Calculated properties

r2SCAN ΔSCF on r2SCAN+rVV10 geometries gives a C atom (bonded to H, N and C) of intact adsorbed pyridine on clean, symmetrically dimerized (2×1) diamond(100) surface (θ = 0.99 nm⁻²) a C 1s binding energy (referenced to the vacuum level of the adsorbate-free surface, calibrated to one measured line) of 291.02 eV, a C 1s core-level shift with respect to the substrate line of 0.07 eV, an initial-state part of BE(C 1s) − BE(substrate C 1s) of -0.58 eV and a screening component of the substrate-referenced carbon 1s binding-energy shift of 0.65 eV.

RPBE predicts that a lone Bi adatom at a step of W(110) whose edge runs along a close-packed row (remark: the same calculation in r2SCAN+rVV10 missed its lab check on metal adatoms) has an E$_{ads}$ at the step foot (vs. free atom, negative = bound) of -4.083 eV.

optB88-vdW//rev-vdW-DF2 predicts that the reaction SiHI3* → SiI3* + H* on Si-terminated Mo5Si3(110) (remark: the same calculation in rev-vdW-DF2 missed its lab check; it probably has a faster way to split; DFT didn't follow the whole path) has an activation energy from the adsorbed reactant of 0.31 eV and an energy of the activated complex relative to the reactant in the gas phase of -0.61 eV.

r2SCAN+rVV10 gives the etch step (*O)SiF3 + HF(g) + H2O(g) → *OH + H2O(g) + SiF4(g) (HF breaking the last Si-O back bond, with H2O as the proton's relay) on α-cristobalite SiO2(101) with 4.9 single silanols per nm² (1.63 nm² cell) (remark: the saddle covers only a later part of the step; the saddle covers only part of the step) a Si-F distance at the transition state (a bond that the reaction forms) of 1.64 Å, a transition-state O-H distance, shorter of the two bonds made of 0.97 angstrom, an O···H distance in the TS, longer of the two bonds that form of 1.04 angstrom, a scissile F–H bond length in the transition structure of 2.08 angstrom, a scissile O–H bond length in the transition structure of 1.47 angstrom and a scissile Si–O bond length in the transition structure of 1.87 angstrom.